We ran LC-ωPBE-D3(BJ)/SMD//B3LYP-D4 on the aqueous cleavage of the Sn-O bond of Sn(CH3)(OH)2-OSn(OH)2CH3 (a cluster model of a tin-oxo resist) by H2PO4⁻ (3 further explicit waters, etchant at 1 mol/L, a path on which the metal first binds the new group) (remark: this method missed its lab check; in ωB97M-V/SMD it lies below a neighboring minimum, so is no barrier from that side; includes the metal's uptake of water; the metal may hold too few waters; forms with a further bridge, which can be much lower, were left out) and found that its relative Gibbs energy of TS2 (hydrogen transfer, 25 °C, separated reactants as zero) is -39.4 kJ mol⁻¹.

We ran ωB97M-V/C-PCM//B3LYP-D4 on the aqueous cleavage of the Si-Si bond of SiH2(OH)-SiH3 (a cluster model of silicon) by water (3 further explicit waters, in pure water, direct path with no adduct) (remark: this method missed its lab check; in ωB97M-V/SMD it lies below a neighboring minimum, so is no barrier from that side) and found that its ΔG(TS2, 2 H transfers) vs. separated reactants at 25 °C is 84.3 kJ mol⁻¹.

We ran LC-ωPBE-D3(BJ)/SMD//B3LYP-D4 on the aqueous cleavage of the Sn-O bond of Sn(OH)3-OGa(OH)2(H2O) (a cluster model of an oxide of In, Ga, Zn or Sn, such as IGZO or ITO) by HF with H3O⁺ (3 additional explicit water molecules, 1 M preassociated etchant, incoming ligand binds to the metal first) (remark: this method missed its lab check; in ωB97M-V/SMD it lies below a neighboring minimum, so is no barrier from that side; includes the metal's uptake of water; the metal may hold too few waters; forms with a further bridge, which can be much lower, were left out) and found that its ΔG(TS2, 2 H transfers) vs. separated reactants at 25 °C is -64.3 kJ mol⁻¹.

When HF2⁻-mediated Si–N bond scission in the SiCN model cluster Si(CH3)(OH)2-NHSiH3 in water (plus 3 explicit H2O, etchant conc. 1 M, proceeding associatively) is calculated with LC-ωPBE-D3(BJ)/SMD//B3LYP-D4 (remark: this method missed its lab check; in ωB97M-V/SMD it lies below a neighboring minimum, so is no barrier from that side), the G(TS2) − G(separated reactants) for the Si–N bond-breaking step at 25 °C is 19.6 kJ mol⁻¹.

We ran ωB97M-V/SMD//B3LYP-D4 on Ga–N oxidation by H2O2(aq) in GaN modeled as the GaCl2(H2O)-NH2 cluster (reactants plus 3 explicit H2O, etchant conc. 1 M, multistep oxidative route) (remark: this method missed its lab check; probably too high, as this functional overestimates saddles with a long O-O bond; includes the metal's uptake of water; the metal may hold too few waters) and found that its Gibbs energy of the second transition state relative to the separated reactants (Ga-O forms, N-O forms, Ga-N breaks and O-O breaks, 25 °C) is 165.5 kJ/mol.

When OH⁻-mediated Si–Ge bond scission in the SiGe model cluster SiH3-GeH3 in water (plus 3 explicit H2O, etchant conc. 1 M, proceeding associatively) is calculated with LC-ωPBE-D3(BJ)/SMD//B3LYP-D4 (remark: this method missed its lab check; no saddle was found, so a constrained structure stands in for it; in ωB97M-V/SMD it lies below a neighboring minimum, so is no barrier from that side), the G(TS2) − G(separated reactants) for the Si–Ge bond-breaking step at 25 °C is 46.2 kJ mol⁻¹.

When the aqueous cleavage of the Si-O bond of Si(OSiH3)2(CH3)-OSiH3 (a cluster model of a low-k organosilicate) by water (helped by H2PO4⁻) (plus 3 explicit H2O, etchant conc. 1 M, proceeding associatively) is calculated with ωB97M-V/C-PCM//B3LYP-D4 (remark: this method missed its lab check; in ωB97M-V/SMD it lies below a neighboring minimum, so is no barrier from that side), the relative Gibbs energy of TS2 (hydrogen transfer, 25 °C, separated reactants as zero) is 72.4 kJ mol⁻¹.

When the aqueous cleavage of the Si-Si bond of Si(OSiH3)(SiH3)2-SiH3 (a cluster model of silicon under its native oxide) by F⁻ (3 further explicit waters, etchant at 1 mol/L, associative path) is calculated with r2SCAN-D4/SMD//B3LYP-D4 (remark: this method missed its lab check; no saddle was found, so a constrained structure stands in for it), the Gibbs energy change from the separated reactants to transition state 2 (Si–Si bond scission) at 25 °C is 74.0 kJ mol⁻¹.